Computed values

Mg7S4Se3 (R3m)
functional: PBEsol
harmonic mean of the directional hole effective masses: 0.749 m₀

In2SeS, free-standing 2D crystal
functional: PBEsol
remark: doubtful
electron affinity: 3.79 eV